{"formula": "methyl-functionalized amorphous SiO2 (model of SiOCH) with 2.8 Si-CH3/nm² and 1.4 OH/nm²", "case": "reaction O-[C3H9Si]* + Ru(EtCp)2 → O-Ru(EtCp)* + [C3H9Si]EtCp (Ru(EtCp)2 = bis(ethylcyclopentadienyl)ruthenium) at a full inhibitor layer of hexamethyldisilazane (bound by SiMe3(NHSiMe3) + H* → SiC3H9* + SiC3H11N; 0.7 per nm²), 10 Pa gas pressure, 1.45 nm² cell", "xc": "transition-state theory on ωB97M-V//r2SCAN+rVV10", "remark": "not checked against measurements; from a constrained structure, not a true saddle; one patch of a glass that a learned potential made; the slab may have a lower form; with estimated vibrations", "log10 of the rate constant of the reaction from the adsorbed state in s⁻¹ (250 °C)": -29.1}